Computed values

When Si: silicon with 1 Au, 2 C and 2 H added, and 2 Si removed, structure 77cda6 is calculated with PBEsol, the energy difference ΔE with respect to the starting configuration is 0.69 eV.